Within DFT-PBEsol, LaInPo2 (Amm2) (remark: without LO-TO splitting) is found to have a highest zone-center phonon frequency of 138 cm⁻¹.